compound  symmetry  functional  V/N [A^3/atom]
triclinic N6 Sn2 Ti9 Zn6  P-1  DFT (r2SCAN)  13.5
tetragonal As1 Cs1 O2 Te2 Ti4  P4/mmm  DFT (r2SCAN)  20.8